DFT results

Er (10-10)/SiO2 (001) [P41212] | r2SCAN+rVV10 | shortest distance across: 2.16 Å | interface dipole: -2.35 eV